Computed values

A C atom (in C10H14IrO4; bonded to 3 H and C; C-C 1.50 Å; one of 2 alike) of the adsorbed product of the step O-H* + Ir(acac)3 → O-Ir(acac)2* + Hacac on hydroxylated α-Al$_{2}$O$_{3}$(0001) surface with 15.3 bridging OH groups per nm² (at a coverage of 0.73/nm²) was studied in HSE06 ΔSCF on r2SCAN+rVV10 geometries (remark: not checked against measurements; the product may have lower forms), where its core-level C 1s binding-energy shift (relative to C bonded to 3 H and C in gaseous Ir(acac)3) equals -0.83 eV.
aqueous [MoO(C6H4O2)(OH)(H2O)] (distorted trigonal bipyramidal, doublet, ligand bound by 2 phenolic O; ligand, in any protonation state: catecholate) was studied in ωB97M-V/SMD//B3LYP-D4 with no outer waters, where its E$_{HOMO}$ equals -8.133 eV, its LUMO energy level (E$_{LUMO}$, potentially a diffuse state) equals -0.361 eV, its ΔG$_{solv}$ (implicit solvent) equals -106.0 kJ/mol and its dipole moment equals 7.64 D.
A Zn atom (bonded to 4 O; 3.48 Å from the defect) at an O vacancy (charge +2; the missing O was bonded to 3 In and 1 Zn; nearest metals In at 2.3 Å, In at 2.3 Å, In at 2.4 Å, Zn at 2.8 Å and Zn at 3.3 Å) in a-In–Ga–Zn–O with cation ratio In:Ga:Zn = 2:1:3 was studied in r²SCAN (remark: such values missed their lab check; a learned potential made the glass), where its C_Q (e²qQ/h) of ⁶⁷Zn equals 11.1 MHz and its quadrupole asymmetry parameter η equals 0.86.
Within collision theory for hard spheres 5 Å across, the gas-phase oxidative addition Rh(MeCp) + CH3CH2I → Rh(C2H5)(MeCp)I (remark: not checked against measurements; no saddle was found, and the real rate may be far lower; needs a change of spin, so may be far slower; another path, which needs no crossing of spins, may set the rate; may be far slower at low pressure; backside and radical paths weren't searched) is found to have an upper limit on log10 of the high-pressure limiting rate coefficient in cm³ molecule⁻¹ s⁻¹ for the singlet channel at 100 °C of -9.6, an upper limit on log10 of the high-pressure limiting rate coefficient in cm³ molecule⁻¹ s⁻¹ for the singlet channel at 200 °C of -9.6, an upper limit on log10 of the high-pressure limiting rate coefficient in cm³ molecule⁻¹ s⁻¹ for the singlet channel at 300 °C of -9.5 and an upper limit on log10 of the high-pressure limiting rate coefficient in cm³ molecule⁻¹ s⁻¹ for the singlet channel at 400 °C of -9.5.